| compound | symmetry | system | method | result | experiment |
|---|---|---|---|---|---|
| AlInPAs | I212121 | - | PET-OMAD-S+D3(BJ) (machine-learned potential) | volume 23.3 Å³/atom | - |
| (1 1 1) fcc cobalt surface | - | film thickness 16.0 Å | PBE | work function 3.95 eV | Co (fcc, Fm-3m): work function = 5 eV |